Simulation summary

With GAM, we obtain for trigonal Pb₃Hg₅Te₈ (space group P3m1) (remark: doubtful: it includes the strain energy of another functional's geometry) a formation enthalpy of -0.07 eV/atom.